Calculations on AuIn5Se8 (C2, No. 5) with r2SCAN+rVV10 yield an energy of formation of -0.58 eV/atom.